Simulation summary

With DFT (r2SCAN), we obtain for Ga2SeS [P-6m2] (P-6m2 order with 0% unlike pairs) (remark: doubtful: it includes the strain energy of another functional's geometry) a ΔE relative to the P-6m2 ordered structure (33% unlike pairs) of 0.154 meV/atom.